When InSeS2 [P1] is calculated with optB86b-vdW (remark: doubtful: it includes the strain energy of another functional's geometry), the energy of mixing from InSe3 and InS3 in the P1 structure is -0.244 meV/atom.